formula & symmetry & case & theory & result \\
\hline
Y2CaPo4 & C2/m, No. 12 & - & HSE06 & calculated energy gap 1.16 eV \\
Pd2CuF6 & Pbca, No. 61 & - & r2SCAN & maximum local magnetic moment 1.37 μB; magnetization 0.00 T; ferromagnetic stabilization energy relative to the lowest competing magnetic order -66 meV per magnetic atom \\
CrTiHfC & P4mm, No. 99 & - & r2SCAN & ΔHf -0.47 eV/atom \\
Ga3In2Cu5S10 & I-4, No. 82 & light: 638, lifetime: 1, gap: HSE06, bands: semilocal & a photovoltaic cell's simulation (drift-diffusion, with HSE06's gap and AMSET on r2SCAN's bands) & power conversion efficiency under 638 nm laser illumination 53.6 %; Voc (638 nm laser) 1.28 V; Jsc/Pin (638 nm laser) 510 mA/W; fill factor (FF) under a 638 nm laser 82 % \\
BiGaO3 & Pcca & - & r2SCAN+rVV10 & ρ 7.93 g/cm³; cohesive energy Ec 4.57 eV/atom \\
AuZn2TlO4 & R-3m, No. 166 & - & r2SCAN & magnetic moment 0.00 μ_B/atom \\
Cu3GeSi2O9 & Pmma, No. 51 & transition: Néel & r2SCAN+U fit to orders, Monte Carlo & T_N from exchange constants fitted to spin-configuration energies 16 K \\
Ti3Al2O5 & C2/c, No. 15 & - & r2SCAN+U & magnetic moment 0.00 μ_B/atom \\
Fe6H & P4/mmm, No. 123 & - & r2SCAN & magnetic moment 2.23 μ_B/atom \\
LiZnCo4Mo2N8 & P-42m & - & r2SCAN & shear modulus 49 GPa; tensile modulus 133 GPa \\
Ni5Fe5Si6 & Amm2, No. 38 & - & PBEsol & calculated energy gap 0.00 eV \\
CrTiF8 & P-1 & - & r2SCAN+U+rVV10 & magnetic moment 0.00 μ_B/atom \\
BeOsKH7 & C222_1, No. 20 & - & r2SCAN & cell volume per atom 11.4 Å^3/atom \\
RuCrBa2O6 & R-3m, No. 166 & - & r2SCAN & ρ 6.44 g/cm³; energy above the convex hull of competing phases 8 meV per atom; cohesive energy Ec 5.50 eV/atom \\
Bi2Hg3P4 & Pm, No. 6 & - & r2SCAN+rVV10 & ρ 8.27 g/cm³; energy above the convex hull of competing phases 44 meV per atom; cohesive energy Ec 2.35 eV/atom; DOS(EF) 0.09 per eV per atom \\
Al2MnO5 & Cmcm, No. 63 & - & HSE06 & ΔHf -2.54 eV/atom \\
Co6RhPt & P4/mmm & - & r2SCAN & shear modulus 106 GPa; tensile modulus 271 GPa \\
Cu4Lu4O9 & P2_1/m, No. 11 & - & r2SCAN+U & cell volume per atom 13.8 Å^3/atom \\
CoMgS2 & R3m, No. 160 & - & r2SCAN & ΔHf -1.02 eV/atom \\
FeVO3 & Pna21 & - & r2SCAN & bulk modulus 169 GPa \\
Zn2Mn6Nb6GeSi3 & P-6, No. 174 & double counting: fixed, bands: r2scan, kelvin: 600 & r2SCAN+DMFT at 600 K with a fixed double counting, paramagnetic & PM-state E_gap (DMFT) 0.0 eV; largest instantaneous local magnetic moment along one axis from DMFT 2.30 μB \\
Pd2SnBi2 & Pnma & - & r2SCAN+rVV10 & cell volume per atom 23.3 Å^3/atom \\
MnFe3O10P2 & C2, No. 5 & - & r2SCAN+U & bulk modulus 155 GPa \\
CaMnGe & P4/nmm & - & r2SCAN & ΔHf -0.62 eV/atom \\